First-principles data

Compound; Symmetry; Functional; Result
Se2 Te2 V3; C2/m, #12; r2SCAN meta-GGA; "stiffness matrix element C44 43.8 GPa; stiffness matrix element C55 36.0 GPa; stiffness matrix element C66 57.9 GPa; stiffness matrix element C15 -7.3 GPa; stiffness matrix element C25 -0.2 GPa; stiffness matrix element C35 -0.8 GPa"
Ca4As3; Pbam; r2SCAN+rVV10 shifted to the HSE06 gap; "real part of the refractive index for E ∥ a at 589 nm 3.36; b-axis refractive index at 589 nm 3.46; RI at 589 nm (along c) 3.47"